First-principles data

With scalar-relativistic LDA, we obtain for an isolated system of one neutral neon atom and one neutral lutetium atom (lowest-energy state found, with respect to the isolated atoms) (remark: not checked against measurements) an interaction energy (1.2 Å apart) of 30.61 eV, an interaction energy (1.3 Å apart) of 19.62 eV, an interaction energy (1.4 Å apart) of 12.45 eV, an interaction energy (1.5 Å apart) of 7.849 eV, an interaction energy (1.6 Å apart) of 4.934 eV and an interaction energy (1.8 Å apart) of 1.983 eV.
With scalar-relativistic CCSD(T), we obtain for an isolated system of one neutral chlorine atom and one neutral germanium atom (lowest-energy state found, with respect to the isolated atoms) (remark: not checked against measurements) an interaction energy (0.9 Å apart) of 133.0 eV, an interaction energy (1 Å apart) of 87.72 eV, an interaction energy (1.1 Å apart) of 57.42 eV, an interaction energy (1.2 Å apart) of 36.56 eV, an interaction energy (1.3 Å apart) of 22.27 eV and an interaction energy (1.4 Å apart) of 12.65 eV.
Calculations on an isolated pair of neutral Tl and Bi atoms (lowest electronic state found, relative to the separate atoms) with scalar-relativistic Hartree-Fock (remark: not checked against measurements; lacks spin-orbit coupling, which matters here) yield an interaction energy (1.2 Å apart) of 187.4 eV, an interaction energy (1.3 Å apart) of 122.2 eV, an interaction energy (1.4 Å apart) of 80.45 eV, an interaction energy (1.5 Å apart) of 53.41 eV, an interaction energy (1.6 Å apart) of 35.74 eV and an interaction energy (1.8 Å apart) of 16.36 eV.
Calculations on an isolated pair of neutral Si and La atoms (lowest electronic state found, relative to the separate atoms) with scalar-relativistic LDA (remark: not checked against measurements) yield an interaction energy (1.2 Å apart) of 66.49 eV, an interaction energy (1.3 Å apart) of 43.82 eV, an interaction energy (1.4 Å apart) of 28.05 eV, an interaction energy (1.5 Å apart) of 17.15 eV, an interaction energy (1.6 Å apart) of 9.839 eV and an interaction energy (1.8 Å apart) of 1.720 eV.
With scalar-relativistic MP2, we obtain for an isolated pair of neutral Al and Ba atoms (lowest electronic state found, relative to the separate atoms) (remark: not checked against measurements) an interaction energy (0.7 Å apart) of 484.7 eV, an interaction energy (0.8 Å apart) of 304.4 eV, an interaction energy (0.9 Å apart) of 201.5 eV, an interaction energy (1 Å apart) of 140.5 eV, an interaction energy (1.1 Å apart) of 100.9 eV and an interaction energy (1.2 Å apart) of 72.79 eV.
With scalar-relativistic CCSD(T), we obtain for an isolated pair of neutral Mn and Ru atoms (lowest electronic state found, relative to the separate atoms) (remark: not checked against measurements; less sure, as one determinant describes the pair poorly) an interaction energy (0.6 Å apart) of 988.1 eV, an interaction energy (1.4 Å apart) of 10.45 eV and an interaction energy (1.5 Å apart) of 5.419 eV.
With scalar-relativistic ωB97M-V, we obtain for an isolated system of one neutral cesium atom and one neutral osmium atom (lowest-energy state found, with respect to the isolated atoms) (remark: not checked against measurements; lacks spin-orbit coupling, which matters here) an interaction energy (2 Å apart) of 2.785 eV, an interaction energy (2.2 Å apart) of 0.591 eV, an interaction energy (2.4 Å apart) of -0.481 eV and an interaction energy (2.6 Å apart) of -0.997 eV.
Calculations on an isolated system of one neutral xenon atom and one neutral gold atom (lowest-energy state found, with respect to the isolated atoms) with scalar-relativistic r2SCAN (remark: not checked against measurements) yield an interaction energy (0.4 Å apart) of 9013.1 eV, an interaction energy (0.45 Å apart) of 6306.9 eV, an interaction energy (0.5 Å apart) of 4571.5 eV, an interaction energy (0.6 Å apart) of 2562.6 eV, an interaction energy (0.7 Å apart) of 1486.0 eV and an interaction energy (0.8 Å apart) of 898.1 eV.
Calculations on an isolated system of one neutral bromine atom and one neutral lead atom (lowest-energy state found, with respect to the isolated atoms) with scalar-relativistic MP2 (remark: not checked against measurements) yield an interaction energy (0.5 Å apart) of 3416.0 eV, an interaction energy (0.6 Å apart) of 1845.8 eV, an interaction energy (0.7 Å apart) of 1080.2 eV, an interaction energy (0.8 Å apart) of 657.7 eV, an interaction energy (0.9 Å apart) of 406.1 eV and an interaction energy (1 Å apart) of 254.9 eV.
Calculations on an isolated system of one neutral magnesium atom and one neutral yttrium atom (lowest-energy state found, with respect to the isolated atoms) with scalar-relativistic MP2 (remark: not checked against measurements) yield an interaction energy (0.6 Å apart) of 550.7 eV, an interaction energy (0.7 Å apart) of 326.3 eV, an interaction energy (0.8 Å apart) of 207.6 eV, an interaction energy (0.9 Å apart) of 140.5 eV, an interaction energy (1 Å apart) of 98.59 eV and an interaction energy (1.1 Å apart) of 69.68 eV.
Calculations on an isolated system of one neutral cadmium atom and one neutral tantalum atom (lowest-energy state found, with respect to the isolated atoms) with scalar-relativistic CCSD(T) (remark: not checked against measurements; lacks spin-orbit coupling, which matters here) yield an interaction energy (1.8 Å apart) of 10.23 eV, an interaction energy (2 Å apart) of 4.848 eV, an interaction energy (2.2 Å apart) of 2.099 eV, an interaction energy (2.4 Å apart) of 0.757 eV, an interaction energy (2.6 Å apart) of 0.136 eV and an interaction energy (2.8 Å apart) of -0.116 eV.
Calculations on an isolated pair of neutral V and Ag atoms (lowest electronic state found, relative to the separate atoms) with scalar-relativistic CCSD(T) (remark: not checked against measurements) yield an interaction energy (1.3 Å apart) of 33.86 eV, an interaction energy (1.4 Å apart) of 22.04 eV, an interaction energy (1.5 Å apart) of 14.16 eV, an interaction energy (1.6 Å apart) of 9.045 eV, an interaction energy (2.2 Å apart) of -0.761 eV and an interaction energy (2.4 Å apart) of -1.261 eV.
Calculations on an isolated system of one neutral indium atom and one neutral mercury atom (lowest-energy state found, with respect to the isolated atoms) with scalar-relativistic MP2 (remark: not checked against measurements) yield an interaction energy (2.6 Å apart) of -0.096 eV and an interaction energy (2.8 Å apart) of -0.245 eV.
Calculations on an isolated system of one neutral silver atom and one neutral thallium atom (lowest-energy state found, with respect to the isolated atoms) with scalar-relativistic r2SCAN (remark: not checked against measurements) yield an interaction energy (0.9 Å apart) of 501.2 eV, an interaction energy (1 Å apart) of 320.6 eV and an interaction energy (1.1 Å apart) of 207.7 eV.
Calculations on an isolated system of one neutral gallium atom and one neutral cadmium atom (lowest-energy state found, with respect to the isolated atoms) with scalar-relativistic PBE0 (remark: not checked against measurements) yield an interaction energy (0.7 Å apart) of 689.3 eV, an interaction energy (0.8 Å apart) of 425.5 eV, an interaction energy (0.9 Å apart) of 270.0 eV, an interaction energy (1 Å apart) of 171.3 eV, an interaction energy (1.1 Å apart) of 107.3 eV and an interaction energy (1.2 Å apart) of 67.94 eV.
With scalar-relativistic CCSD(T), we obtain for an isolated pair of neutral Cd and Re atoms (lowest electronic state found, relative to the separate atoms) (remark: not checked against measurements; lacks spin-orbit coupling, which matters here) an interaction energy (1.1 Å apart) of 173.9 eV, an interaction energy (1.2 Å apart) of 114.0 eV, an interaction energy (1.3 Å apart) of 76.05 eV, an interaction energy (1.4 Å apart) of 51.59 eV, an interaction energy (1.5 Å apart) of 35.56 eV and an interaction energy (1.6 Å apart) of 24.40 eV.
With scalar-relativistic Hartree-Fock, we obtain for an isolated system of one neutral zinc atom and one neutral ruthenium atom (lowest-energy state found, with respect to the isolated atoms) (remark: not checked against measurements) an interaction energy (1.3 Å apart) of 39.25 eV, an interaction energy (1.4 Å apart) of 26.62 eV, an interaction energy (1.5 Å apart) of 17.82 eV, an interaction energy (1.6 Å apart) of 12.09 eV, an interaction energy (1.8 Å apart) of 5.544 eV and an interaction energy (2 Å apart) of 2.427 eV.
With scalar-relativistic PBE0, we obtain for an isolated system of one neutral chromium atom and one neutral indium atom (lowest-energy state found, with respect to the isolated atoms) (remark: not checked against measurements) an interaction energy (1.2 Å apart) of 68.77 eV, an interaction energy (1.3 Å apart) of 45.93 eV, an interaction energy (1.4 Å apart) of 30.70 eV, an interaction energy (1.5 Å apart) of 20.59 eV, an interaction energy (1.6 Å apart) of 13.82 eV and an interaction energy (1.8 Å apart) of 5.949 eV.
With scalar-relativistic ωB97M-V, we obtain for an isolated system of one neutral iron atom and one neutral bismuth atom (lowest-energy state found, with respect to the isolated atoms) (remark: not checked against measurements) an interaction energy (0.8 Å apart) of 489.1 eV and an interaction energy (0.9 Å apart) of 306.2 eV.
With scalar-relativistic Hartree-Fock, we obtain for an isolated system of one neutral nickel atom and one neutral technetium atom (lowest-energy state found, with respect to the isolated atoms) (remark: not checked against measurements) an interaction energy (0.7 Å apart) of 549.1 eV, an interaction energy (0.8 Å apart) of 311.6 eV, an interaction energy (0.9 Å apart) of 185.4 eV, an interaction energy (1 Å apart) of 114.2 eV, an interaction energy (1.1 Å apart) of 72.09 eV and an interaction energy (1.2 Å apart) of 46.75 eV.
With scalar-relativistic LDA, we obtain for an isolated system of one neutral helium atom and one neutral magnesium atom (lowest-energy state found, with respect to the isolated atoms) (remark: not checked against measurements) an interaction energy (0.05 Å apart) of 5044.4 eV, an interaction energy (0.07 Å apart) of 3249.9 eV, an interaction energy (0.1 Å apart) of 1966.7 eV, an interaction energy (0.125 Å apart) of 1395.8 eV, an interaction energy (0.15 Å apart) of 1031.9 eV and an interaction energy (0.2 Å apart) of 612.5 eV.
With scalar-relativistic Hartree-Fock, we obtain for an isolated system of one neutral hydrogen atom and one neutral lithium atom (lowest-energy state found, with respect to the isolated atoms) (remark: not checked against measurements) an interaction energy (0.25 Å apart) of 65.58 eV, an interaction energy (0.3 Å apart) of 48.27 eV, an interaction energy (0.35 Å apart) of 37.23 eV, an interaction energy (0.4 Å apart) of 29.61 eV, an interaction energy (0.45 Å apart) of 24.06 eV and an interaction energy (0.5 Å apart) of 19.72 eV.
Calculations on an isolated system of one neutral aluminum atom and one neutral iridium atom (lowest-energy state found, with respect to the isolated atoms) with scalar-relativistic MP2 (remark: not checked against measurements; lacks spin-orbit coupling, which matters here) yield an interaction energy (1.5 Å apart) of 8.336 eV, an interaction energy (1.6 Å apart) of 3.671 eV, an interaction energy (1.8 Å apart) of -1.389 eV and an interaction energy (2 Å apart) of -3.413 eV.
With scalar-relativistic Hartree-Fock, we obtain for an isolated pair of neutral Se and W atoms (lowest electronic state found, relative to the separate atoms) (remark: not checked against measurements; lacks spin-orbit coupling, which matters here) an interaction energy (1 Å apart) of 201.6 eV, an interaction energy (1.1 Å apart) of 130.8 eV, an interaction energy (1.2 Å apart) of 86.08 eV, an interaction energy (1.3 Å apart) of 56.61 eV, an interaction energy (1.4 Å apart) of 36.32 eV and an interaction energy (1.5 Å apart) of 22.97 eV.